Calculations on an atomically thin sheet of ordered W0.5Mo0.5SSe (+1.6% biaxial strain in its plane) with PBEsol yield an average nearest-neighbor distance of 2.442 Å, a distance between the outermost atomic planes of 3.328 Å, a shortest center-to-vertex distance in the S coordination polyhedron of 2.394 Å and a distance from sulfur to the furthest atom in its first coordination sphere of 2.411 Å. Calculations on ordered Mg0.5Zn0.5Se [R-3m] with PBEsol yield a VRH shear modulus G of 35.55 GPa, a modulus of elasticity (Hill average) of 91.78 GPa, a C11 of 124.7 GPa, a C12 of 51.68 GPa and a C13 of 43.03 GPa.